Q: What does optB88-vdW give for Al₂SnSi₃O₁₁ (#1) (remark: doubtful: it includes the strain energy of another functional's geometry)?
A: The mixing energy relative to Al₂Si₄O₁₁ and Al₂Sn₄O₁₁ in the P1̄ structure is 61.14 meV/atom.